Computed values

DFT-PBEsol predicts that tetragonal Cu₆LiPd (space group P4/nmm, tetragonal) (superlattice period 2 + 2) has a formation energy of 0.0 eV per atom. DFT-PBEsol gives orthorhombic Co₂RuW (space group Pmm2, orthorhombic) (superlattice period 3 + 3) a formation energy of 0.0 eV per atom. DFT-PBEsol gives tetragonal NbPt₃ (space group I4/mmm, tetragonal) a formation energy of -0.7 eV per atom. DFT-PBEsol gives tetragonal MgSb₄Sn₂Zn (space group I-4, tetragonal) (superlattice period 3 + 3) a formation energy of 0.0 eV per atom. rMS-RPBEl gives tetragonal As₂Ga₃InN₂ (space group P-4m2, tetragonal) (remark: doubtful: it includes the strain energy of another functional's geometry) a formation energy of 0.0 eV per atom. DFT-HSE06 gives rhombohedral Ca₂GeO₆Si (space group R-3m, rhombohedral) (superlattice period 2 + 2) a formation energy of -2.6 eV per atom. PET-OMAD-S (machine-learned potential) gives hexagonal GeSiY (space group P6/mmm, hexagonal) (superlattice period 1 + 1) a formation energy of -0.6 eV per atom. RPA@r²SCAN predicts that cubic CMgZn (space group F-43m, cubic) (superlattice period 1 + 1) (remark: doubtful: it includes the strain energy of another functional's geometry) has a formation energy of 0.2 eV per atom. PET-OMat-S (machine-learned potential) gives MoWAl10 (space group P312) (1 + 1 superlattice) a formation energy of -0.2 eV per atom. PET-OMat-S (machine-learned potential) gives hexagonal Br₆CdCs₂Mn (space group P-6m2, hexagonal) (superlattice period 2 + 2) (remark: not the ground state) a formation energy of -1.4 eV per atom. DFT-r2SCAN predicts that trigonal Ag₂AuIn (space group P3m1, trigonal) has a formation energy of 0.0 eV per atom. DFT-PBEsol predicts that trigonal Bi₂Cs₃K₂Rb (space group P3m1, trigonal) has a formation energy of -0.4 eV per atom. DFT-PBEsol gives orthorhombic C₂NbV (space group Pmmm, orthorhombic) (superlattice period 3 + 3) a formation energy of -0.5 eV per atom. DFT-r2SCAN predicts that zircon-type scandium phosphate (space group I4₁/amd, tetragonal) has a formation energy of -3.2 eV per atom. TPSS gives orthorhombic AgCuHfSn₄Zr (space group Pmm2, orthorhombic) (superlattice period 1 + 1) (remark: doubtful: it includes the strain energy of another functional's geometry) a formation energy of -0.3 eV per atom. DFT-r2SCAN predicts that Ba4Mg3Cd (space group Im-3m) has a formation energy of -0.1 eV per atom.